DFT results

AM05 predicts that Ge5Sb3 in Pm-3m has an average volume per atom of 22.6 A^3/atom.

r2SCAN predicts that a K-on-Rb substitution in monoclinic ordered Cs1.5Rb0.5CuAs in Pm (sublattice concentration 1/4) has a length of lattice vector a of 6.377 Å, a length of lattice vector b of 6.382 Å, a length of lattice vector c of 7.170 Å, a mean dopant-site bond length (CN = 12) of 3.798 Å and a volume change per atom of -0.526 %.

r2SCAN gives Au at the Ni position (Au_Ni) in AlLa3NiS7 in P6_3, #173 (1 in 4) (remark: not the ground state) a length of lattice vector a of 10.12 Å, a length of lattice vector c of 6.182 Å, a mean dopant-site bond length (CN = 6) of 2.656 Å and a volume change per atom of 0.377 %.

MVS gives the (110) facet of AlNaSe2 in I-42d, #122 (11.7 Å film) a CBM depth below vacuum of 2.15 eV.

HSE06 predicts that the (11-20) facet of CMoTi in R3m, #160 (7.5 Å film) (remark: doubtful: it includes the strain energy of another functional's geometry) has a surface formation energy of 3.23 J m-2.

PBEsol gives the neutral Ni vacancy (V_Ni) (site 1 of 2) in Al5NbNi4 in P4/mmm, #123 (40-atom cell, from the pure elements) an energy of formation of 1.20 eV.

r2SCAN predicts that the (001) facet of AlIn2 in C2/c, #15 (8.9 Å film) has an E_vac − EF of 3.98 eV.

HSE06 predicts that Sc substituting for Y in YCu2Zn3 in P6/mmm (1 in 6) has a density of states within about 0.4 eV of the Fermi energy of 0.395 states/eV per atom.

PBEsol gives the (11-20) facet of AuGaN2Zr4 in P-6m2, #187 (6.5 Å film) a surface formation energy of 1.88 J m-2.

LDA predicts that a neutral vanadium-on-W antisite defect (site 2 of 2) in N5V2W3 in P-6m2, #187 (40-atom cell) has a density of states within about 0.4 eV of the Fermi energy of 0.422 states/eV per atom.

PBEsol predicts that the (100) facet of RhSiTi in Pnma, #62 (6.2 Å film) has an E_vac − EF of 3.08 eV.

HSE06 gives the (100) surface of Hf3Sb in I-4 (11.1 Å film) (remark: doubtful: it includes the strain energy of another functional's geometry) a surface formation energy of 1.77 J m-2.

SG4 predicts that AsHLi2Sr in Cmcm, #63 has a minimum optical phonon frequency ω_min at the Γ point (imaginary modes negative) of 65.48 cm-1, an ε∞ (isotropic average) of 7.672 and an orientationally averaged refractive index in the long-wavelength limit of 2.770.

PBEsol gives the (101) surface of GeSi4 in I41/amd (11.5 Å film, hydrogen-capped) a surface energy referenced to the bulk and molecular H2 of 0.206 J m-2.

r2SCAN+rVV10 predicts that a neutral Se-on-Te antisite defect (Se_Te) in PtSe3TeTi in P3m1, #156 (24-atom cell, from the pure elements) (remark: doubtful: it includes the strain energy of another functional's geometry) has an energy of formation of -0.26 eV.

r2SCAN gives Br at the S position (Br_S) in AgO4S in P-1, #2 (1 in 6) a length of lattice vector a of 4.776 Å, a length of lattice vector b of 4.794 Å, a length of lattice vector c of 8.283 Å, a mean dopant-site bond length (CN = 4) of 1.633 Å and a volume change per atom of 2.939 %.

PBEsol gives V3B2 in P4/mbm a density of states within about 0.4 eV of the Fermi energy of 0.394 states/eV per atom.

r2SCAN+D3(BJ) gives GeInS3 in P-31m, #162 a formation energy per atom of -0.64 eV/atom.

vdW-DF2 gives the (11-20) facet of FSeY in P6_3/mmc, #194 (3.9 Å film) (remark: doubtful: it includes the strain energy of another functional's geometry) a surface formation energy of 0.33 J m-2.

HSE06 gives the (110) facet of MgSnSr2 in Fm-3m, #225 (14.2 Å film) (remark: doubtful: it includes the strain energy of another functional's geometry) a surface formation energy of 0.57 J m-2.

PBEsol gives CuO6RuSr2 in I4/m, #87 (remark: without LO-TO splitting) a top zone-centre optical mode of 621 cm-1.

r2SCAN+rVV10 gives S substituting for I (site 1 of 2) in NbBr2I2 in Immm (1 in 16) a computed maximum bandgap in the neighbourhood of the Fermi energy of 0.751 eV and a computed occupied-unoccupied gap of 0.751 eV.

HSEsol predicts that the (10-10) facet of AlPd3Sc2 in P-3m1, #164 (3.9 Å film) has a density of states within about 0.2 eV of the Fermi energy of 0.541 states/eV per atom.

PBEsol predicts that Bi at the Sn position (Bi_Sn) in Au2SnU in R-3m, #166 (1 in 8) has a length of lattice vector a of 4.928 Å, a length of lattice vector c of 12.03 Å, a mean dopant-site bond length (CN = 8) of 3.078 Å and a volume change per atom of 0.808 %.

r2SCAN gives the (110) surface of Pt4Ni in I4/m (12.9 Å film) a net spin moment of 0.48 Bohr magnetons per atom.

r2SCAN+D3(BJ)-ATM gives the (10-10) surface of HfZr2 in P6/mmm (12.9 Å film) a density of states within about 0.2 eV of the Fermi energy of 0.914 states/eV per atom.

MACE-MPA-0 (machine-learned potential) predicts that Co3Cu10Ni in C2, #5 has a B0 of 146 GPa.

PET-MAD-S 1.6 (machine-learned potential) gives the neutral Si vacancy (V_Si) (next to 2 Ge, 2 Mo, 6 Ru and 4 Si) in Ge2Mo2Ru3Si3 in P2/m, #10 (30-atom cell, from the pure elements) an energy of formation of 2.20 eV.

LDA predicts that AuBaCoP in P4/nmm, #129 has a computed energy gap of 0.00 eV.

r2SCAN+D3(BJ)-ATM predicts that Te at the Zr position (Te_Zr) in S3Zr in P2_1/m, #11 (1 in 8) has an energy of substitution of 6.63 eV.

r2SCAN+rVV10 predicts that SrCaGa4O8 in Imm2 has a computed maximum bandgap in the neighbourhood of the Fermi energy of 3.601 eV and a computed occupied-unoccupied gap of 3.601 eV.

r2SCAN predicts that Ge2PtTa2 in C2/m, #12 has a θD from elastic constants of 246.7 K.